DFT results

With HSE06 hybrid DFT, we obtain for tetragonal La₃VN₅ [I4/mcm, no. 140] a calculated gap of one spin of 2.32 eV.

With r2SCAN+rVV10, we obtain for cubic RhBi₃ [Im3̄, no. 204] a field gradient Vzz (Rh) of -0.68 ×10²¹ V/m², a field gradient's asymmetry (Rh) of 0.00, a field gradient Vzz (Bi) of -35.2 ×10²¹ V/m², a field gradient's asymmetry (Bi) of 0.65, a quadrupole coupling size (Bi) of 359 MHz and a highest NQR line (Bi) of 57.7 MHz.

Calculations on Pd2CuAu [P4/mmm] with r2SCAN meta-GGA yield a states at the Fermi level of 0.49 per eV per atom.

With r2SCAN meta-GGA, we obtain for tetragonal Y₄PdZn₃ [P4/mmm, no. 123] a states at the Fermi level per eV per atom of its element (Y 4d) of 1.06, a states at the Fermi level per eV per atom of its element (Pd 4d) of 0.12 and a states at the Fermi level per eV per atom of its element (Zn 3d) of 0.020.

With r2SCAN meta-GGA, we obtain for tetragonal Ti₂VZnN [P4/mmm, no. 123] an interband ε2 (0.5 eV) of 44, an interband ε2 (0.75 eV) of 27, an interband ε2 (1 eV) of 26, an interband ε2 (1.25 eV) of 24, an interband ε2 (1.5 eV) of 30 and an interband ε2 (2 eV) of 23.

Calculations on triclinic C₁₈H₂₆CuN₄O₄ [P1̄, no. 2] with r2SCAN+rVV10 yield a magnetisation of 0.026 T.

Calculations on cubic Sr₄MgNb₃O₁₂ [Im3̄m, no. 229] with r2SCAN meta-GGA yield an elastic constant (C11) of 310 GPa, an elastic constant (C12) of 90.2 GPa and an elastic constant (C44) of 83.2 GPa.

Calculations on monoclinic Na₂PtH₈ [C2/m, no. 12] with r2SCAN shifted to the HSE06 gap yield a refractive index at long wavelengths of 1.83, an electronic permittivity of 3.35, a refractive index at 589 nm of 1.87, a birefringence at long wavelengths of 0.066, a birefringence at 589 nm of 0.073 and a Abbe number of 27.

With r2SCAN meta-GGA, we obtain for tetragonal Nb₄AlSb₂ [I4/mcm, no. 140] a volume of 20 Å³ per atom.

Calculations on triclinic ScTi₉N₉ [P1̄, no. 2] with r2SCAN meta-GGA yield a states at the Fermi level of 0.40 per eV per atom.

Calculations on Rb2K2V2O7 [C2/m] with r2SCAN meta-GGA yield a volume of 18 Å³ per atom.

Calculations on LiCaSb [Pnma] with r2SCAN meta-GGA yield a shear modulus of 29.4 GPa, a Young's modulus of 70.2 GPa, a Poisson ratio of 0.19, a density of 3.80 g/cm³, a hydrostatic bulk modulus of 36.6 GPa and a universal anisotropy index of 0.57.

Calculations on tetragonal Sr₂ZrPd₃As₄ [P4̄m2, no. 115] with r2SCAN meta-GGA yield a quadrupole coupling size (Zr) of 20.5 MHz and a highest NQR line (Zr) of 6.16 MHz.

Calculations on monoclinic LaNiN₃ [C2/m, no. 12] with r2SCAN meta-GGA yield an elastic constant (C11) of 124 GPa, an elastic constant (C12) of 44.6 GPa, an elastic constant (C13) of 29.1 GPa, an elastic constant (C22) of 96.7 GPa, an elastic constant (C23) of 55.6 GPa and an elastic constant (C33) of 161 GPa.

With r2SCAN meta-GGA, we obtain for Sc4ZrN5 [Immm] a reflectance (450 nm) of 26 %, a reflectance (550 nm) of 16 %, a reflectance (633 nm) of 7 % and a reflectance (650 nm) of 6 %.

Calculations on tetragonal Rh₂GaB₂ [I4/mmm, no. 139] with r2SCAN meta-GGA yield an elastic constant (C11) of 286 GPa, an elastic constant (C12) of 196 GPa, an elastic constant (C13) of 178 GPa, an elastic constant (C33) of 368 GPa, an elastic constant (C44) of 109 GPa and an elastic constant (C66) of 83.9 GPa.